Calculated properties

Mn$_3$CoFe$_2$ (P2/m, monoclinic) (-0.5% (010) biaxial strain) was studied in PBEsol, where its lattice parameter a equals 4.210 angstrom, its b equals 2.429 angstrom, its cell length c equals 5.931 angstrom, its crystallographic density D$_x$ equals 9.183 g/cc, its mean nearest-neighbour (NN) spacing equals 2.407 angstrom and its minimum distance from Co to its nearest neighbors equals 2.422 angstrom.